Calculations on Sc3AlN4 (Amm2) with HSE06 (remark: doubtful: the cell and its end members may not have kept one structure) yield a mixing energy relative to AlN and ScN in the P42/mnm structure of 68.55 meV/atom.

Calculations on ordered Sc0.25Al0.75N (Amm2) with RPA@r2SCAN (remark: doubtful: the cell and its end members may not have kept one structure) yield a mixing energy relative to AlN and ScN in the P42/mnm structure of 77.18 meV/atom.